At the LAK on r²SCAN geometries level, a Ga atom (bonded to 4 O; 3.57 Å from the defect) at an O vacancy holding one H (charge -1; as H on metal; the missing O was bonded to 2 In and 1 Zn; nearest metals In at 1.9 Å, Zn at 2.2 Å, In at 2.2 Å, Ga at 3.3 Å and Ga at 3.6 Å) in amorphous InGaZnO₄ (remark: such values missed their lab check; a learned potential made the glass; it may ionize in a larger cell; metals trap two of the electrons, and in HSE06 such forms are almost never as stable as charge +1; includes a lasting rearrangement of the glass) shows a ⁷¹Ga quadrupole coupling C_Q (eQV_zz/h) of 19.3 MHz.
According to HSE06-D3(BJ)//r²SCAN+rVV10, the reaction MoF6 → MoF5* + F* (with one of the surface's O pulled off it and onto the Mo in the product's settled form) on amorphous HfO2 with 6.7 OH per nm² (1.19 nm² cell) (remark: r2SCAN+rVV10 missed its lab check on barriers; a higher saddle may lie on the way; includes a rearrangement of the surface; one patch of a glass that a learned potential made; other bonds change too) has a ΔE‡ (from the adsorbed state) of 0.40 eV.
At the DFT-PBEsol level, Co impurity at the coincidence interface of (111)-oriented Cu and (0001)-oriented Ru (areal solute density 1/0.72 nm⁻², commensurate 13:12 surface cells, θ = 16.1°, ε(Ru) = -2.7%, -2.7%) (remark: the same calculation in r2SCAN missed its lab check; an idealized interface, with no sites tried inside the Ru; the conductor would break within itself first) shows a Rice-Wang change in work of separation per solute atom, solute on the Cu fracture surface (negative if embrittling) of 0.28 eV.
According to r²SCAN with a full core hole, an O atom (neighbours In at 2.07 Å (which has 5 O), In at 2.10 Å (5 O), In at 2.24 Å (6 O), In at 2.33 Å (6 O)) in amorphous phase of In-Ga-Zn-O with 3:1:1 cation stoichiometry (melt-quench model no. 1, without defects, 1 eV smearing, energy calibration from the experimental ZnO peak position) (remark: such values missed their lab check; a learned potential made the glass) has an O K-edge absorption onset at a cross section of 0.25 Mb of 531.61 eV, an absorption-weighted mean photon energy ⟨E⟩ at the O K edge from 528 to 548 eV of 538.41 eV, a photon energy of the 1st of 2 absorption maxima at the oxygen K edge of 533.5 eV and an energy position of oxygen K-edge XANES peak 2 of 2 of 538.1 eV.
According to DFT-r2SCAN, W impurity at the hcp Ru (10-12)[1-210] symmetric tilt GB (GB solute coverage = 1.46 atoms nm⁻²) (remark: this method missed its lab check) has a segregation energy at the most favorable segregation site, referenced to the lowest-energy bulk Ru site (negative means segregation is favorable) of -0.20 eV.
According to RPBE at r²SCAN's lattice, a N antisite on the Si site in β-silicon nitride (defect charge 0, C1 point symmetry) (remark: further local modes may be missing) has an average distance between the defect N atom and 3 neighboring N atoms of 1.452 Å.
At the transition-state theory on optB88-vdW//r²SCAN+rVV10 level, the reaction O-H* + Ru(tmm)(CO)3 → O-Ru(CO)3(tmm·H)* (Ru(tmm)(CO)3 = tricarbonyl(trimethylenemethane)ruthenium) at a full inhibitor layer of butylphosphonic acid (bound by BuPO3H2 + OH* → PC4H10O3* + H2O; 4.5 per nm²), less one molecule per cell, on hydroxylated m-ZrO₂(-111) with 4.5 × 10¹⁴ bridging OH/cm² (10 Pa gas pressure, 1.33 nm² cell) (remark: not checked against measurements; a higher saddle may lie on the way; from a constrained structure, not a true saddle; the reference layer relaxed to a lower form; the true top may be higher; with estimated vibrations) shows a log k (base 10, k in s⁻¹) for the surface reaction from the adsorbed state at 250 °C of -17.6.
According to transition-state theory on HSE06-D3(BJ)//r²SCAN+rVV10, tricarbonyl(trimethylenemethane)ruthenium adsorbed on dehydrated amorphous SiO₂ with 1.4 free OH groups per nm² and strained, exposed Si atoms (10 Pa gas pressure, 1.45 nm² cell) (remark: not checked against measurements; one patch of a glass that a learned potential made; the slab has a lower form) has a log10 of the equilibrium fractional coverage of the molecular (non-dissociated) precursor state at 250 °C, ignoring its reactions of -7.1.
According to rev-vdW-DF2//r²SCAN+rVV10, the reaction Mg* + 2 F* + Hhfac(g) → Mg vacancy + MgF(hfac)(g) + HF(g) at a top Mg atom (originally bonded to 5 F) on (110)-oriented MgF₂ surface (periodic surface cell, 1.58 nm² in area) (remark: r2SCAN+rVV10 missed its lab check on which materials etch) has an overall ΔE per removed atom of 4.64 eV.
According to r²SCAN+rVV10, the reaction H* + H* → H2(g) (recombinative desorption) at two neighbouring top atoms (Si-H and Si-H) on H-covered 4H-SiC(0001) (0.98 nm² cell) (remark: not checked against measurements) has a ΔE_rxn (separated products) of 3.17 eV.
According to DFT-r2SCAN, an extra La atom in amorphous SiOₓ with x = 1.5 (charge +1, mean over cells) (remark: the glass is a bond-switching model) has a total magnetic moment in the initial state of migration of 0 μB, a minimum La–neighbour separation at the beginning of the migration path of 2.10 Å and a strain energy of the amorphous host at the initial state of the hop of 5.92 eV.
At the DFT-r2SCAN level, t-HfO₂ (P42/nmc) with 6.25% N on the anion sites and 3.12% compensating O vacancies (per O site) (σ = 0, Hf₃₂O₅₈N₄ supercell) (remark: not checked against measurements; the tetragonal cell is distorted, and is tetragonal only on average) shows a pseudocubic lattice parameter, shortest axis of 5.070 Å, an intermediate pseudocubic lattice parameter of 5.093 Å and a longest pseudocubic axis of 5.154 Å.
At the PBE0-D3(BJ)/SMD//B3LYP-D4 level, the breaking of the B–O bond in the [B(OH)F₂-OSiH₃]⁻ cluster model of borosilicate glass by aqueous OH⁻ (3 extra explicit H2O, [etchant] = 1 M, dissociative mechanism) (remark: this method missed its lab check; continuum solvation is poor at so high a charge) shows a free energy of activation ΔG_act (25 °C, max. rise from reactants or any prior minimum) of 90.5 kJ mol⁻¹ and a common logarithm of the transition-state theory (TST) rate per bond per second in 1 molar etchant at 25 °C of -3.1.
At the LAK on r²SCAN geometries level, an O atom (bonded to 2 In and 1 Ga; 3.58 Å from the defect) at an O vacancy (charge +2; the missing O was bonded to 3 In and 1 Ga; nearest metals In at 2.2 Å, In at 2.4 Å, Ga at 2.6 Å, In at 2.8 Å and In at 3.8 Å) in amorphous phase of In-Ga-Zn-O with 4:1:1 cation stoichiometry (remark: such values missed their lab check; a learned potential made the glass) shows a nuclear quadrupole coupling constant C_Q of ¹⁷O of 4.62 MHz.
According to r²SCAN+rVV10, the reaction [C5H7O2]* + MoOCl4 → Cl* + [C5H7O2]MoOCl3* at a full inhibitor layer of acetylacetone (enol) (bound by Hacac + OH* → C5H7O2* + H2O; 3.6 per nm²) on amorphous Al₂O₃ surface bearing 7.2 OH groups per nm² (1.11 nm² of surface per supercell) (remark: an unconfirmed saddle; one patch of a glass that a learned potential made; the slab has a lower form) has a Bader charge on the reacting Al atom in the transition state of 2.59 e, a Bader charge on the reacting O atom in the transition state of -1.28 e, a Bader charge on the reacting Mo atom in the transition state of 2.30 e and a Bader charge on the reacting Cl atom in the transition state of -0.58 e.
At the ωB97M-V//ωB97X-D3(BJ) level, O loss from PO(OH)⁺ to give P(OH)⁺ in the gas phase (remark: not checked against measurements) shows a dissociation energy D_0 of 4.53 eV.
At the HSE06-D3(BJ)//r²SCAN+rVV10 level, the reaction La* + 3 F* + 2 H2(g) → La vacancy + LaH2F(g) + 2 HF(g) at a top La atom (originally bonded to 9 F) on (0001)-oriented LaF₃ surface (periodic surface cell, 1.33 nm² in area) (remark: r2SCAN+rVV10 missed its lab check on which materials etch) shows an overall ΔE per removed atom of 10.58 eV.
At the r²SCAN+rVV10 level, HfF₄ on an otherwise clean Mo(110) surface (intact molecule, surface coverage 0.89 nm^-2) (remark: this method missed its lab check) shows a binding energy to the surface (negative if bound) of -2.01 eV.
According to RPBE-D3//r²SCAN+rVV10, HBr adsorbed on bare In0.5Ga0.5As(110) (coverage 0.69 per nm², reacted: split into Br (on In) and H (on As), 1 Br-H bond opened) (remark: the same calculation in r2SCAN+rVV10 missed its lab check; the alloy is an ordered stand-in; other products may be lower) has an energy change on reactive adsorption of the gas-phase molecule (negative if exothermic) of -1.18 eV.
According to rev-vdW-DF2, HMe-amd adsorbed on Si-terminated IrSi(011) (axes b < a < c) (HMe-amd: N,N'-dimethylacetamidine) has an adsorption zero-point energy difference, adsorbed minus free state of 0.07 eV, a Bader charge on the adsorbate (net) of -0.07 e, a ΔΦ (after minus before adsorption) at one adsorbate per 1.57 nm² of -1.28 eV and an upper end of the adsorbate's harmonic vibrational spectrum of 3072 1/cm.
According to binary-encounter-Bethe (BEB) theory on Hartree-Fock orbitals with an ωB97M-V threshold, gaseous TaCl4(NSi2H6) (name: tetrachloro(disilylamido)tantalum) (remark: not checked against measurements; Hartree-Fock's electronic state may differ from DFT's) has a total ionisation cross section σ_ion for 12 eV electrons of 0.377 Å², a total ionisation cross section σ_ion for 15 eV electrons of 2.55 Å², a total ionisation cross section σ_ion for 20 eV electrons of 8.73 Å², a total ionisation cross section σ_ion for 30 eV electrons of 17.2 Å², a total ionisation cross section σ_ion for 50 eV electrons of 23.8 Å² and a total ionisation cross section σ_ion for 70 eV electrons of 24.9 Å².
According to RPBE//rev-vdW-DF2, an adlayer of Me-amd on Ni/Si-terminated NiSi(010) (axes b < a < c) (1.73 nm² cell, Me-amd: N,N'-dimethylacetamidinate) (remark: not checked against measurements) has an adsorbate formation energy, averaged over all adsorbates at 0.6/nm², with respect to CH₄(g), NH₃(g) and H₂(g) of 4.09 eV, an adsorbate formation energy, averaged over all adsorbates at 1.2/nm², with respect to CH₄(g), NH₃(g) and H₂(g) of 4.30 eV, an adsorbate formation energy, averaged over all adsorbates at 1.7/nm², with respect to CH₄(g), NH₃(g) and H₂(g) of 4.48 eV, an adsorbate formation energy, averaged over all adsorbates at 2.3/nm², with respect to CH₄(g), NH₃(g) and H₂(g) of 4.68 eV, an adsorbate formation energy, averaged over all adsorbates at 2.9/nm², with respect to CH₄(g), NH₃(g) and H₂(g) of 4.91 eV and an adsorbate formation energy, averaged over all adsorbates at 3.5/nm², with respect to CH₄(g), NH₃(g) and H₂(g) of 5.29 eV.
According to HISS, an O vacancy near the interface of SiO2 on 4H-SiC(1-100) (4.6 Å into the amorphous SiO2 from interface 2, at a site bonded to 2 Si) (remark: one site in one model; not converged with the cell's size; the same calculation in HSE06 missed its lab check) has a U_eff (q = +1) of 0.46 eV.
According to HSE06-D3(BJ)//r²SCAN+rVV10 with a CCSD(T) cluster correction, the reaction SiHCl* → Si* + HCl(g) (elimination from an adsorbed fragment; the group's Cl leaves with one of its own H atoms) bridging neighbouring atoms of two dimers in one row (Ge and Ge) on 2×1-reconstructed Si(001) with a single atomic layer of Ge at the surface, otherwise H-saturated (slab model with a 2.36 nm² lateral cell) (remark: not checked against measurements) has an activation barrier of 2.84 eV and an Ea,rev (from adsorbed products) of 0.98 eV.